HSE06 hybrid DFT run on strontium gold sulfide SrAuS2 (C2/m, monoclinic) finished: computed band gap = 1.56 eV
DFT-LDA run on C54 titanium disilicide (Fddd, orthorhombic) finished: computed band gap = 0.00 eV [expt.: band gap 0 eV (face-centred orthorhombic, a metal, no gap)]
r2SCAN meta-GGA run on magnesium mercury selenide MgHgSe2 (C2/m, monoclinic) finished: computed band gap = 0.00 eV
HSE06 hybrid DFT run on lanthanum tungsten oxide La2WO6 (Pmn21, orthorhombic), -2.25% biaxial strain in the (001) plane, other dimensions held finished: computed band gap = 4.41 eV
DFT (PBEsol) run on Zr2CrN (P63/mmc) (remark: not the ground state) finished: computed band gap = 0.00 eV
rev-vdW-DF2 run on As4SO7 (P-1), at 6 GPa finished: computed band gap = 1.88 eV
DFT-LDA run on HfSi3Se8 (C2/m, monoclinic) finished: computed band gap = 0.00 eV
HSE12s run on intermetallic Fe7Ru (Fm-3m, cubic) finished: computed band gap = 0.00 eV
HSE06 hybrid DFT run on intermetallic CoNi4Al5 (P3m1, trigonal), -2.4% biaxial strain in the (0001) plane finished: computed band gap = 0.00 eV
GW (G0W0@r²SCAN) run on Zn4S2SeTe (Pm, monoclinic) finished: computed band gap = 1.90 eV
LAK run on tungsten tantalum molybdenum carbide WTa2Mo2C5 (R3m, rhombohedral) finished: computed band gap = 0.00 eV
r2SCAN meta-GGA run on intermetallic FePtAl (P63/mmc, hexagonal) finished: computed band gap = 0.00 eV
DFT (PBEsol) run on NbGeO4 (Cmmm, orthorhombic), -1% biaxial strain in the (001) plane finished: computed band gap = 0.00 eV
HSE06+D3 run on Ga8TeSe4S3 (P3m1, trigonal), -0.8% biaxial strain in the (0001) plane finished: computed band gap = 1.09 eV
revPBE0 run on InGa4N5 (Cm) finished: computed band gap = 2.95 eV [expt.: In0.20Ga0.80N (alloy, P63mc): band gap 2.4 eV (film, 298 K, n-type, corrected for Fermi energy using interpolated electron mass, resonant Raman scattering)]
HSE06+D3(BJ) run on copper titanium telluride Cu2TiTe3 (P21/m, monoclinic) finished: computed band gap = 0.22 eV